Simulation summary

crystal; system; theory; remark; ionisation energy [eV]
molybdenum trioxide; atomically thin sheet, biaxially strained in plane by +1.6%; TPSS; -; 8.67
W2MoS6; sheet, +0.5% biaxial strain in its plane; rVV10; -; 5.93
BiSb3S6; atomically thin sheet, uniaxially strained in-plane by +1%, normal to a shortest lattice vector; DFT-PBE; doubtful; 5.42
antimony telluride; atomically thin sheet; DFT (LDA); -; 5.00
GaTe; sheet; WC; -; 5.36
ordered MoTe1.5S0.5; atomically thin sheet; r2SCAN+SOC; doubtful; 4.79
ordered W0.5Mo0.5S2; atomically thin sheet, uniaxial ε = +2% along the shortest lattice translation; revPBE; -; 5.75
GeS; sheet; DFT-PBE; -; 5.08
lead selenite; atomically thin sheet, biaxially strained in plane by +1.5%; PBE0@PBE; -; 7.20
zirconium molybdate; atomically thin sheet, biaxially strained in plane by +2%; DFT-PBE; -; 8.72
ordered W0.75Mo0.25S1.75Te0.25; atomically thin sheet, biaxially strained in plane by -1.2%; HSE06@PBE; doubtful; 5.44
ordered Hf0.5Ti0.5STe0.25Se0.75; atomically thin sheet, uniaxial ε = +0.75% along the shortest lattice translation; DFT-r2SCAN; doubtful; 5.67
PtS2; sheet, +4% biaxial strain in its plane; DFT-PBEsol; -; 6.24
ordered In0.5Ga0.5S; atomically thin sheet, constrained to the InGaSe2 lattice; DFT-PBE; doubtful; 6.08
CrAsS4; sheet; DFT-r2SCAN; not the ground state; 6.29
SnMgO2; sheet, +1% biaxial strain in its plane; HSE06@PBE; doubtful: the k-points may have missed a band edge, or a crossing of bands; 5.76
Re3Te2Se2Br; sheet, +1.5% biaxial strain in its plane; DFT-PBE; -; 6.00
GeSb2S4; atomically thin sheet, biaxially strained in plane by +0.5%; optB88-vdW; doubtful; 5.23
TiSSe; atomically thin sheet, constrained to the SnSSe lattice; WC; -; 6.13
antimony selenide; atomically thin sheet; rSCAN; -; 5.43
NbReS4; atomically thin sheet, biaxially strained in plane by +2.4%; HSE06@PBE; -; 5.79
GeSb2Te4; sheet; HSE06@PBE; doubtful; 4.62
NiBrI; sheet, on the lattice of NiClI; PBE+U; doubtful; 5.58
hafnium diselenide; atomically thin sheet; DFT-r2SCAN; -; 5.94